Calculated properties

compound  space group  system  functional  remark  result  measured
MgBeS2  I-42d, #122  temperature: 300  r2SCAN+rVV10  -  largest principal value of the r2SCAN BTE lattice thermal conductivity tensor at room temperature 25.51 W/m-K; Tr(κ_L)/3 of the isotopically pure material at room temperature (BTE, r2SCAN functional) 25.00 W/m-K; four-phonon (4ph) share of scattering among the phonons responsible for heat transport at room temperature from the Peierls–Boltzmann equation in r2SCAN 5.7 %; cutoff MFP giving half of the total lattice thermal conductivity at room temperature by the BTE with the r2SCAN meta-GGA 94.7 nm; aa component of the lattice thermal conductivity tensor at room temperature (BTE with r2SCAN force constants) 25.51 W/m-K; lattice thermal cond. κ_latt ∥ b (T = 300 K, r2SCAN, Boltzmann eq.) 25.51 W/m-K  -
chalcopyrite BeSnAs2  -  temperature: 300  r2SCAN  -  largest principal value of the r2SCAN BTE lattice thermal conductivity tensor at room temperature 26.68 W/m-K; Tr(κ_L)/3 of the isotopically pure material at room temperature (BTE, r2SCAN functional) 27.61 W/m-K; four-phonon (4ph) share of scattering among the phonons responsible for heat transport at room temperature from the Peierls–Boltzmann equation in r2SCAN 7.5 %; cutoff MFP giving half of the total lattice thermal conductivity at room temperature by the BTE with the r2SCAN meta-GGA 236.6 nm; aa component of the lattice thermal conductivity tensor at room temperature (BTE with r2SCAN force constants) 26.68 W/m-K; lattice thermal cond. κ_latt ∥ b (T = 300 K, r2SCAN, Boltzmann eq.) 26.68 W/m-K  -
MgSb2O6  P42/mnm  temperature: 300  r2SCAN  -  largest principal value of the r2SCAN BTE lattice thermal conductivity tensor at room temperature 32.92 W/m-K; Tr(κ_L)/3 of the isotopically pure material at room temperature (BTE, r2SCAN functional) 29.85 W/m-K; four-phonon (4ph) share of scattering among the phonons responsible for heat transport at room temperature from the Peierls–Boltzmann equation in r2SCAN 2.6 %; cutoff MFP giving half of the total lattice thermal conductivity at room temperature by the BTE with the r2SCAN meta-GGA 112.2 nm; aa component of the lattice thermal conductivity tensor at room temperature (BTE with r2SCAN force constants) 27.56 W/m-K; lattice thermal cond. κ_latt ∥ b (T = 300 K, r2SCAN, Boltzmann eq.) 27.56 W/m-K  -
2H-CuAlO2  -  temperature: 300  r2SCAN  -  largest principal value of the r2SCAN BTE lattice thermal conductivity tensor at room temperature 82.47 W/m-K; Tr(κ_L)/3 of the isotopically pure material at room temperature (BTE, r2SCAN functional) 65.60 W/m-K; four-phonon (4ph) share of scattering among the phonons responsible for heat transport at room temperature from the Peierls–Boltzmann equation in r2SCAN 6.9 %; cutoff MFP giving half of the total lattice thermal conductivity at room temperature by the BTE with the r2SCAN meta-GGA 81.6 nm; aa component of the lattice thermal conductivity tensor at room temperature (BTE with r2SCAN force constants) 55.61 W/m-K; lattice thermal cond. κ_latt ∥ b (T = 300 K, r2SCAN, Boltzmann eq.) 55.61 W/m-K  CuAlO2 (delafossite, R-3m): thermal conductivity = 3.5 W/(m K) (298 K)
Ge2As3P  Pmm2, #25  temperature: 300  r2SCAN+rVV10  -  largest principal value of the r2SCAN BTE lattice thermal conductivity tensor at room temperature 13.97 W/m-K; Tr(κ_L)/3 of the isotopically pure material at room temperature (BTE, r2SCAN functional) 9.41 W/m-K; four-phonon (4ph) share of scattering among the phonons responsible for heat transport at room temperature from the Peierls–Boltzmann equation in r2SCAN 10.2 %; cutoff MFP giving half of the total lattice thermal conductivity at room temperature by the BTE with the r2SCAN meta-GGA 228.9 nm; aa component of the lattice thermal conductivity tensor at room temperature (BTE with r2SCAN force constants) 10.48 W/m-K; lattice thermal cond. κ_latt ∥ b (T = 300 K, r2SCAN, Boltzmann eq.) 13.97 W/m-K  -
wurtzite BAs  P63mc, #186  temperature: 300  r2SCAN  -  largest principal value of the r2SCAN BTE lattice thermal conductivity tensor at room temperature 1168.13 W/m-K; Tr(κ_L)/3 of the isotopically pure material at room temperature (BTE, r2SCAN functional) 1238.09 W/m-K; four-phonon (4ph) share of scattering among the phonons responsible for heat transport at room temperature from the Peierls–Boltzmann equation in r2SCAN 24.6 %; cutoff MFP giving half of the total lattice thermal conductivity at room temperature by the BTE with the r2SCAN meta-GGA 1045.8 nm; aa component of the lattice thermal conductivity tensor at room temperature (BTE with r2SCAN force constants) 1168.13 W/m-K; lattice thermal cond. κ_latt ∥ b (T = 300 K, r2SCAN, Boltzmann eq.) 1168.13 W/m-K  BAs (zincblende, F-43m): thermal conductivity = 11.4 W/(cm K)
Mg2NbO2F3  Pmn21, #31  temperature: 300  r2SCAN  -  largest principal value of the r2SCAN BTE lattice thermal conductivity tensor at room temperature 21.48 W/m-K; Tr(κ_L)/3 of the isotopically pure material at room temperature (BTE, r2SCAN functional) 11.72 W/m-K; four-phonon (4ph) share of scattering among the phonons responsible for heat transport at room temperature from the Peierls–Boltzmann equation in r2SCAN 5.5 %; cutoff MFP giving half of the total lattice thermal conductivity at room temperature by the BTE with the r2SCAN meta-GGA 24.9 nm; aa component of the lattice thermal conductivity tensor at room temperature (BTE with r2SCAN force constants) 21.48 W/m-K; lattice thermal cond. κ_latt ∥ b (T = 300 K, r2SCAN, Boltzmann eq.) 2.62 W/m-K  -
GeTe2  I-42d, #122  -  r2SCAN+rVV10  -  largest principal value of the r2SCAN BTE lattice thermal conductivity tensor at room temperature 1.77 W/m-K  -
LuAlO3  Pnma  -  r2SCAN  -  largest principal value of the r2SCAN BTE lattice thermal conductivity tensor at room temperature 11.55 W/m-K; ratio of lattice thermal conductivity to coefficient of linear thermal expansion at room temperature (r2SCAN) 1.57 MW/m  -
layered perovskite Nd2Ti2O7  -  temperature: 300  r2SCAN  -  largest principal value of the r2SCAN BTE lattice thermal conductivity tensor at room temperature 3.67 W/m-K; Tr(κ_L)/3 of the isotopically pure material at room temperature (BTE, r2SCAN functional) 2.94 W/m-K; four-phonon (4ph) share of scattering among the phonons responsible for heat transport at room temperature from the Peierls–Boltzmann equation in r2SCAN 6.0 %; cutoff MFP giving half of the total lattice thermal conductivity at room temperature by the BTE with the r2SCAN meta-GGA 40.6 nm; aa component of the lattice thermal conductivity tensor at room temperature (BTE with r2SCAN force constants) 3.67 W/m-K; lattice thermal cond. κ_latt ∥ b (T = 300 K, r2SCAN, Boltzmann eq.) 3.18 W/m-K  -
BeGeN2  I-42d  temperature: 300  r2SCAN  -  largest principal value of the r2SCAN BTE lattice thermal conductivity tensor at room temperature 88.37 W/m-K; Tr(κ_L)/3 of the isotopically pure material at room temperature (BTE, r2SCAN functional) 95.45 W/m-K; four-phonon (4ph) share of scattering among the phonons responsible for heat transport at room temperature from the Peierls–Boltzmann equation in r2SCAN 1.2 %; cutoff MFP giving half of the total lattice thermal conductivity at room temperature by the BTE with the r2SCAN meta-GGA 257.9 nm; aa component of the lattice thermal conductivity tensor at room temperature (BTE with r2SCAN force constants) 74.28 W/m-K; lattice thermal cond. κ_latt ∥ b (T = 300 K, r2SCAN, Boltzmann eq.) 74.28 W/m-K  -
B2O3  Pbcn, #60  temperature: 300  r2SCAN  -  largest principal value of the r2SCAN BTE lattice thermal conductivity tensor at room temperature 83.61 W/m-K; Tr(κ_L)/3 of the isotopically pure material at room temperature (BTE, r2SCAN functional) 83.75 W/m-K; four-phonon (4ph) share of scattering among the phonons responsible for heat transport at room temperature from the Peierls–Boltzmann equation in r2SCAN 4.0 %; cutoff MFP giving half of the total lattice thermal conductivity at room temperature by the BTE with the r2SCAN meta-GGA 165.3 nm; aa component of the lattice thermal conductivity tensor at room temperature (BTE with r2SCAN force constants) 82.85 W/m-K; lattice thermal cond. κ_latt ∥ b (T = 300 K, r2SCAN, Boltzmann eq.) 79.19 W/m-K  B2O3 (amorphous): thermal conductivity = 0.52 W/(m K) (298 K, hot-wire)
Na2MgSi  P4/nmm  -  r2SCAN+rVV10  -  largest principal value of the r2SCAN BTE lattice thermal conductivity tensor at room temperature 2.14 W/m-K  -
PtGeO4  P2/m, #10  temperature: 300  r2SCAN  -  largest principal value of the r2SCAN BTE lattice thermal conductivity tensor at room temperature 45.70 W/m-K; Tr(κ_L)/3 of the isotopically pure material at room temperature (BTE, r2SCAN functional) 32.38 W/m-K; four-phonon (4ph) share of scattering among the phonons responsible for heat transport at room temperature from the Peierls–Boltzmann equation in r2SCAN 14.9 %; cutoff MFP giving half of the total lattice thermal conductivity at room temperature by the BTE with the r2SCAN meta-GGA 67.2 nm; aa component of the lattice thermal conductivity tensor at room temperature (BTE with r2SCAN force constants) 23.68 W/m-K; lattice thermal cond. κ_latt ∥ b (T = 300 K, r2SCAN, Boltzmann eq.) 45.70 W/m-K  -
Be4O3(SeO4)  P1, #1  -  r2SCAN  -  largest principal value of the r2SCAN BTE lattice thermal conductivity tensor at room temperature 9.33 W/m-K  -
Cs2HgCd2Te3S  C2  temperature: 300  r2SCAN  -  largest principal value of the r2SCAN BTE lattice thermal conductivity tensor at room temperature 0.35 W/m-K; Tr(κ_L)/3 of the isotopically pure material at room temperature (BTE, r2SCAN functional) 0.28 W/m-K; four-phonon (4ph) share of scattering among the phonons responsible for heat transport at room temperature from the Peierls–Boltzmann equation in r2SCAN 20.0 %; cutoff MFP giving half of the total lattice thermal conductivity at room temperature by the BTE with the r2SCAN meta-GGA 16.8 nm; aa component of the lattice thermal conductivity tensor at room temperature (BTE with r2SCAN force constants) 0.35 W/m-K; lattice thermal cond. κ_latt ∥ b (T = 300 K, r2SCAN, Boltzmann eq.) 0.29 W/m-K  -
CdSc2O4  Fd-3m, #227  temperature: 300  r2SCAN  -  largest principal value of the r2SCAN BTE lattice thermal conductivity tensor at room temperature 13.56 W/m-K; Tr(κ_L)/3 of the isotopically pure material at room temperature (BTE, r2SCAN functional) 13.73 W/m-K; four-phonon (4ph) share of scattering among the phonons responsible for heat transport at room temperature from the Peierls–Boltzmann equation in r2SCAN 4.1 %; cutoff MFP giving half of the total lattice thermal conductivity at room temperature by the BTE with the r2SCAN meta-GGA 60.5 nm; aa component of the lattice thermal conductivity tensor at room temperature (BTE with r2SCAN force constants) 13.56 W/m-K; lattice thermal cond. κ_latt ∥ b (T = 300 K, r2SCAN, Boltzmann eq.) 13.56 W/m-K  -
MgBe2Se3  Cc, #9  temperature: 300, grain: 20  r2SCAN+rVV10  -  largest principal value of the r2SCAN BTE lattice thermal conductivity tensor at room temperature 19.82 W/m-K; Tr(κ_L)/3 of the isotopically pure material at room temperature (BTE, r2SCAN functional) 21.51 W/m-K; four-phonon (4ph) share of scattering among the phonons responsible for heat transport at room temperature from the Peierls–Boltzmann equation in r2SCAN 7.0 %; cutoff MFP giving half of the total lattice thermal conductivity at room temperature by the BTE with the r2SCAN meta-GGA 149.5 nm; aa component of the lattice thermal conductivity tensor at room temperature (BTE with r2SCAN force constants) 19.81 W/m-K; lattice thermal cond. κ_latt ∥ b (T = 300 K, r2SCAN, Boltzmann eq.) 18.93 W/m-K  -
β-SiC  -  temperature: 300, grain: 20  r2SCAN+rVV10  -  largest principal value of the r2SCAN BTE lattice thermal conductivity tensor at room temperature 501.17 W/m-K; Tr(κ_L)/3 of the isotopically pure material at room temperature (BTE, r2SCAN functional) 585.14 W/m-K; four-phonon (4ph) share of scattering among the phonons responsible for heat transport at room temperature from the Peierls–Boltzmann equation in r2SCAN 1.4 %; cutoff MFP giving half of the total lattice thermal conductivity at room temperature by the BTE with the r2SCAN meta-GGA 517.4 nm; aa component of the lattice thermal conductivity tensor at room temperature (BTE with r2SCAN force constants) 501.17 W/m-K; lattice thermal cond. κ_latt ∥ b (T = 300 K, r2SCAN, Boltzmann eq.) 501.17 W/m-K  thermal conductivity = 5 W/(cm K) (3C, 298 K)
Hg2As3P  P212121  temperature: 300  r2SCAN  -  largest principal value of the r2SCAN BTE lattice thermal conductivity tensor at room temperature 0.60 W/m-K; Tr(κ_L)/3 of the isotopically pure material at room temperature (BTE, r2SCAN functional) 0.55 W/m-K; four-phonon (4ph) share of scattering among the phonons responsible for heat transport at room temperature from the Peierls–Boltzmann equation in r2SCAN 22.6 %; cutoff MFP giving half of the total lattice thermal conductivity at room temperature by the BTE with the r2SCAN meta-GGA 52.2 nm; aa component of the lattice thermal conductivity tensor at room temperature (BTE with r2SCAN force constants) 0.60 W/m-K; lattice thermal cond. κ_latt ∥ b (T = 300 K, r2SCAN, Boltzmann eq.) 0.53 W/m-K  -
CdTe3  C2/c, #15  temperature: 300  r2SCAN+rVV10  -  largest principal value of the r2SCAN BTE lattice thermal conductivity tensor at room temperature 0.49 W/m-K; Tr(κ_L)/3 of the isotopically pure material at room temperature (BTE, r2SCAN functional) 0.47 W/m-K; four-phonon (4ph) share of scattering among the phonons responsible for heat transport at room temperature from the Peierls–Boltzmann equation in r2SCAN 11.3 %; cutoff MFP giving half of the total lattice thermal conductivity at room temperature by the BTE with the r2SCAN meta-GGA 14.7 nm; aa component of the lattice thermal conductivity tensor at room temperature (BTE with r2SCAN force constants) 0.45 W/m-K; lattice thermal cond. κ_latt ∥ b (T = 300 K, r2SCAN, Boltzmann eq.) 0.47 W/m-K  -
GdYAl2O6  Pmn21, #31  temperature: 300  r2SCAN  without scattering by spins  largest principal value of the r2SCAN BTE lattice thermal conductivity tensor at room temperature 9.44 W/m-K; Tr(κ_L)/3 of the isotopically pure material at room temperature (BTE, r2SCAN functional) 8.86 W/m-K; aa component of the lattice thermal conductivity tensor at room temperature (BTE with r2SCAN force constants) 9.44 W/m-K; lattice thermal cond. κ_latt ∥ b (T = 300 K, r2SCAN, Boltzmann eq.) 7.62 W/m-K; c-axis phonon thermal conductivity κ_ph at room temperature (Boltzmann transport equation, r²SCAN meta-GGA) 9.32 W/m-K  -
CuTaVO6  P21/c, #14  temperature: 300  r2SCAN  without scattering by spins  largest principal value of the r2SCAN BTE lattice thermal conductivity tensor at room temperature 6.40 W/m-K; Tr(κ_L)/3 of the isotopically pure material at room temperature (BTE, r2SCAN functional) 4.36 W/m-K; aa component of the lattice thermal conductivity tensor at room temperature (BTE with r2SCAN force constants) 6.31 W/m-K; lattice thermal cond. κ_latt ∥ b (T = 300 K, r2SCAN, Boltzmann eq.) 2.96 W/m-K; c-axis phonon thermal conductivity κ_ph at room temperature (Boltzmann transport equation, r²SCAN meta-GGA) 3.76 W/m-K  -
alpha-BiB3O6  C2  temperature: 300  r2SCAN  -  largest principal value of the r2SCAN BTE lattice thermal conductivity tensor at room temperature 8.19 W/m-K; Tr(κ_L)/3 of the isotopically pure material at room temperature (BTE, r2SCAN functional) 4.44 W/m-K; four-phonon (4ph) share of scattering among the phonons responsible for heat transport at room temperature from the Peierls–Boltzmann equation in r2SCAN 25.4 %; cutoff MFP giving half of the total lattice thermal conductivity at room temperature by the BTE with the r2SCAN meta-GGA 19.2 nm; aa component of the lattice thermal conductivity tensor at room temperature (BTE with r2SCAN force constants) 7.83 W/m-K; lattice thermal cond. κ_latt ∥ b (T = 300 K, r2SCAN, Boltzmann eq.) 3.14 W/m-K  -